First-principles data

PBEsol+DMFT gives monoclinic Ta4Mo (No. 12) a calculated band gap of 0.0 eV.